Calculated properties

crystal  case  theory  remark  ε(0/−) − Ev [eV]  shift per unit pressure of the (0/-1) defect level measured from the valence band edge, ET − EV [meV/GPa]  pressure coefficient of EC − ε(0/-1) [meV/GPa]
4H-carborundum  Be(Si)–Cl(C) pair, minimum-energy configuration at every charge state  hybrid DFT (HSE06)  not checked against measurements  2.82  7  -5